Computed values

1. clean TiN(100) surface, I atom (in I3Si; bonded to Si) of reacted SiI4 (split into I3Si (on Ti) and I (on Ti)), coverage 0.86 per nm²: r²SCAN ΔSCF on r²SCAN+rVV10 geometries (remark: not checked against measurements; other products may be lower; a charge-transfer final state, so the main line may lie higher) core-level I 3d5/2 binding-energy shift (relative to I bonded to Si in gaseous SiI4, after adding the adsorbate-free surface's work function) -3.61 eV, final-state (screening) part of the I 3d5/2 shift (relative to I bonded to Si in gaseous SiI4, after adding the adsorbate-free surface's work function) -1.77 eV
2. tungsten (Im-3m), ordered alloy with Si substituting for 1 of 16 W atoms, neutral W15Si cell of symmetry Pm-3m, in tension along [100], other stresses relaxed: DFT (r2SCAN) distance between the W-W neighbours that the load stretches most (at 0% tensile strain) 3.152 Å, distance between the W-W neighbours that the load stretches most (at 1% tensile strain) 3.183 Å, distance between the W-W neighbours that the load stretches most (at 2.5% tensile strain) 3.229 Å, distance between the W-W neighbours that the load stretches most (at 5% tensile strain) 3.304 Å, distance between the W-W neighbours that the load stretches most (at 7.5% tensile strain) 3.379 Å, distance between the W-W neighbours that the load stretches most (at 10% tensile strain) 3.456 Å
3. silicon, complex formed by a Pt substitutional and O at an interstitial site, net spin 0 μB at charge 0 and 1 μB at charge -1: DFT (r2SCAN) mass-weighted displacement ΔQ between the charge states (0/-1) 1.46 amu^½ Å, largest displacement of an atom between the charge states (0/-1) 0.09 Å
4. In-Ga-O in the amorphous phase (In:Ga at. ratio 2:1), In atom (bonded to 6 O at 2.07 to 2.49 Å), defect-free, quenched sample 4: LAK on r²SCAN geometries (remark: such values missed their lab check, which had only other elements; a learned potential made the glass) quadrupole coupling C_Q of ¹¹⁵In -225 MHz
5. aqueous-phase Si–O bond cleavage by H2O, aided by NH3, in the SiO_xN_y model cluster Si(NH2)2(OH)-OSiH3, 3 further explicit waters, etchant at 1 mol/L, associative path: ωB97M-V/SMD//B3LYP-D4 (remark: this method missed its lab check; probably overstates the barrier, as another protonated group would leave first) gas-phase electronic part of the Gibbs energy barrier at 25 °C 37.4 kJ/mol, continuum solvation part of the Gibbs energy barrier at 25 °C 21.0 kJ/mol, zero-point part of the Gibbs energy barrier at 25 °C 1.6 kJ/mol, thermal enthalpy part of the Gibbs energy barrier at 25 °C -7.9 kJ/mol, entropic (-TΔS) part of the Gibbs energy barrier at 25 °C 20.9 kJ/mol
6. monoclinic hafnium oxide (P2_1/c), complex formed by Mg substituting for Hf and S substituting for O, charge +4, at a 3-fold site of O, C1 symmetry, local vibrational mode: the 2nd highest of 2: DFT (r2SCAN) (remark: its lab check passed, but had no case like this) isotope shift of the harmonic wavenumber (³⁴S in place of ³²S at the defect's S) -7.4 cm-1
7. aqueous [Ag(C3H2O4)(OH)]²⁻, linear, singlet, ligand bound by 1 carboxyl O; ligand, in any protonation state: malonate: ωB97M-V/SMD//B3LYP-D4 with 12 explicit outer waters total intrinsic atomic orbital charge on the outer waters -0.67 e
8. Ga-Zn-O in the amorphous phase (Ga:Zn at. ratio 1:2), O atom (bonded to 1 Ga and 2 Zn; 3.85 Å from the defect) at an O vacancy (charge +2; the missing O was bonded to 3 Zn; nearest metals Zn at 2.1 Å, Zn at 2.7 Å, Zn at 2.7 Å, Ga at 3.2 Å and Zn at 3.3 Å): DFT (r2SCAN) (remark: not checked against measurements; a learned potential made the glass; includes a lasting rearrangement of the glass; without the cell's charged background, about 0.2 eV higher per unit of positive charge; with the core hole its sign may differ) initial-state O 1s binding-energy shift (relative to its element's mean in the defect-free film) 0.25 eV, initial-state O 1s binding-energy shift (relative to the same atom without the defect) 0.47 eV
9. interstitial H in amorphous In-Hf oxide (In:Hf = 5:1), mean over samples: HISS + transition-state theory with r²SCAN prefactors (remark: a learned potential made the glass; the activation energy is too high, to judge by measurements on In-Ga-Zn oxides) log10 of the defect's diffusivity in cm²/s (at 100 °C, Fermi level at the conduction band minimum, with trapping at charge -1) -19.7, log10 of the defect's diffusivity in cm²/s (at 200 °C, Fermi level at the conduction band minimum, with trapping at charge -1) -15.7, log10 of the defect's diffusivity in cm²/s (at 300 °C, Fermi level at the conduction band minimum, with trapping at charge -1) -13.1, log10 of the defect's diffusivity in cm²/s (at 400 °C, Fermi level at the conduction band minimum, with trapping at charge -1) -11.3
10. Al(CH3)3* + RuF5* → Al(CH3)3F* + RuF4* on Ru(0001): harmonic transition-state theory on RPBE//rev-vdW-DF2 (remark: a bond is so stretched that an adsorbate may be little more than its pieces; a pose with a barely broken bond is lower; a lower path, on which other bonds change too, may exist; the barrier may be far too high, as the top wasn't joined to the reactant; no saddle, as the path falls straight to the products; further bonds break past the saddle) log10 of the backward rate constant in s⁻¹ (300 °C, per site at unit coverages) -9.0
11. α-quartz silica, complex formed by Hf substituting for Si and S substituting for O, charge -1, spin 1/2, about C1 symmetry, nucleus: O with 1 Si at 1.59 Å and 1 Hf at 1.94 Å, 1.94 Å from the atom with the most spin: PBEsol on HSE06 geometries (remark: this charge is never the stable one) isotropic ¹⁷O hyperfine coupling a -13.3 MHz, axial ¹⁷O hyperfine coupling b (A∥ = a + 2b) -1.39 MHz, quadrupole coupling eQVzz/h of ¹⁷O -2.67 MHz, net spin on the atom (in its Voronoi cell) 0.017 electrons
12. Ge-Ge bond of the germanium cluster model Ge(OH)3-GeH3 undergoing oxidation by H2O2 plus HCl in aqueous solution, 3 further explicit waters, etchant at 1 mol/L, its parts already together, multistep oxidation: B3LYP-D4/C-PCM (remark: this method missed its lab check; a lower path may exist; ωB97M-V's barriers for Ge and SiGe are far above those from measured etch rates) Gibbs energy rise at 25 °C (between the two points that set ωB97M-V's barrier) 81.1 kJ/mol
13. amorphous In-Ga-Zn oxide (In:Ga:Zn = 10:1:1), In atom (bonded to 5 O; to 6 O without the defect; 3.59 Å from the defect) at interstitial H (charge -1; as H on metal; nearest metals In at 1.9 Å, In at 2.0 Å, Zn at 2.5 Å, In at 3.0 Å and In at 3.6 Å): DFT (r2SCAN) (remark: such values missed their lab check, which had only other elements; a learned potential made the glass; usually not the lowest form at this charge) quadrupole coupling C_Q of ¹¹⁵In -267 MHz, field-gradient asymmetry η 0.83
14. rutile germanium dioxide, Ir substituting for Ge: DD-RSH-CAM distance from the Ir atom to its nearest neighbour, O (charge +3) 1.88 Å, displacement of the Ir atom from the lattice site (charge +3) 0.04 Å, distance from the Ir atom to its nearest neighbour, O (charge +2) 1.86 Å, displacement of the Ir atom from the lattice site (charge +2) 0.00 Å, distance from the Ir atom to its nearest neighbour, O (charge +1) 1.92 Å, displacement of the Ir atom from the lattice site (charge +1) 0.01 Å
15. hydroxylated rutile SnO2(110), 4.7 OH_t and 4.7 OH_b per nm², Ga atom (in C2H6GaO; bonded to O and C, and to 2 O of the surface) of the adsorbed product of the step O-GaEt2* + H2O → O-GaEt(OH)* + C2H6 (earlier: GaEt3 binds at O-H and loses Et as C2H6), coverage 0.78 per nm²: r²SCAN on r²SCAN+rVV10 geometries (remark: the product may have lower forms) Bader charge of Ga (ground state) 1.66 e, Bader charge of Ga (with the core hole, counting its charge) 2.01 e, adsorbate's gain of Bader electrons with the core hole (which overstates the charge transfer) 0.30
16. hydroxylated α-Al2O3(0001), with 15.3 bridging OH per nm², reaction O-H* + O-W(NtBu)2(NMe2)* → (O)2W(NtBu)2* + HNMe2 (later ligand exchange; following O-H* + W(NtBu)2(NMe2)2 → O-W(NtBu)2(NMe2)* + HNMe2; the grafted W is bonded to one O and two OH of the surface), 1.37 nm² cell: RPBE//r²SCAN+rVV10 (remark: r2SCAN+rVV10 missed its lab check on barriers; other bonds change too; the path ends above the lowest product, and the step's own rise may be far lower) overall barrier (largest rise from any state to a later one, desorption included) 0.27 eV
17. second transition state in the aqueous cleavage of the Si-N bond of Si(OSi(OH)3)(OH)2-NHSiH3 (a cluster model of nitride with silica on it) by H3PO4 with H3O⁺, 3 further explicit waters, etchant at 1 mol/L, its parts already together, associative path; at this point: Si-N breaks: ωB97M-V/SMD//B3LYP-D4 Si-N Wiberg bond order (bond to the leaving group) 0.15, intrinsic atomic orbital charge on the central Si 1.93 e, intrinsic atomic orbital charge on the leaving N -0.99 e
18. amorphous HfOF2, reaction Hf* + NH3(g) → Hf(NH3)* at a top Hf atom (originally bonded to 6 F), 1.39 nm² cell: RPBE//r²SCAN+rVV10 (remark: not checked against measurements; a state may be metastable; one site of one small amorphous model) reaction energy of the ligand's uptake -0.82 eV
19. hydroxylated (-111) face of monoclinic-phase ZrO2 bearing 4.5 bridging OH groups per square nanometer, O atom (bonded to C; one of 2 alike) of intact adsorbed tricarbonyl(1,3-cyclohexadiene)ruthenium, coverage 0.75 per nm²: r²SCAN ΔSCF on r²SCAN+rVV10 geometries (remark: its lab check passed, but had no case like this) core-level O 1s binding energy (from the vacuum level of the adsorbate-free surface, calibrated to one measured line) 538.83 eV, core-level O 1s binding-energy shift (relative to the substrate's own line) 4.17 eV, initial-state part of the O 1s shift (relative to the substrate's own line) 3.16 eV, final-state (screening) part of the O 1s shift (relative to the substrate's own line) 1.01 eV
20. adsorbed W monomer on ML 1T-HfSe2: r²SCAN+rVV10 distance to the nearest Se atom (at its lowest site) 2.43 Å, height above the clean surface's outermost atom (at its lowest site) 0.57 Å, Bader charge (at its lowest site) 0.41 e, magnitude of its Hirshfeld spin moment (at its lowest site) 0.00 μB
21. In2O3(111) (bixbyite, hydroxylated, bridging OH: 3.4 nm⁻²), O atom (in C2H3O2; bonded to C, and to In of the surface; one of 2 alike) of the adsorbed product of the step OH* + AcOH → OAc* + H2O, coverage 0.56 per nm²: PBEsol ΔSCF on r²SCAN+rVV10 geometries (remark: the product may have lower forms) core-level O 1s binding energy (from the vacuum level of the adsorbate-free surface, calibrated to one measured line) 536.18 eV, core-level O 1s binding-energy shift (relative to the substrate's own line) 2.12 eV
22. amorphous Ga-Zn oxide (Ga:Zn = 5:1), nearest metal to an H on metal at an O vacancy holding two H (charge +2): LAK on r²SCAN geometries (remark: such values missed their lab check; a learned potential made the glass) size of the quadrupole coupling C_Q of ⁷¹Ga (mean over 8 sites where that is Ga) 19.9 MHz, size of the quadrupole coupling C_Q of ⁷¹Ga (lowest of 8 sites where that is Ga) 13.4 MHz, size of the quadrupole coupling C_Q of ⁷¹Ga (highest of 8 sites where that is Ga) 33.3 MHz, scatter (1σ) of the size of the quadrupole coupling C_Q of ⁷¹Ga (over 8 sites where that is Ga) 7.2 MHz
23. 4H-silicon carbide, complex formed by Be substituting for Si and Be substituting for Si, in its lowest form at each charge: hybrid DFT (HSE06) (remark: the pair may not be bound; not checked against measurements) lowest principal value of the elastic dipole (positive if it expands the crystal) (charge -2, Fermi level at the valence band top) -10.5 eV, middle principal value of the elastic dipole (positive if it expands the crystal) (charge -2, Fermi level at the valence band top) 0.0 eV, highest principal value of the elastic dipole (positive if it expands the crystal) (charge -2, Fermi level at the valence band top) 7.7 eV
24. individual Ag atom on an uncovered InAs(110) substrate: transition-state theory on PBEsol with r²SCAN+rVV10's prefactor (remark: the same calculation in r2SCAN+rVV10 missed its lab check on barriers) rate per path of hopping in the easiest direction (25 °C) 9.9e+09 s⁻¹, rate per path of hopping in the easiest direction (100 °C) 2.7e+10 s⁻¹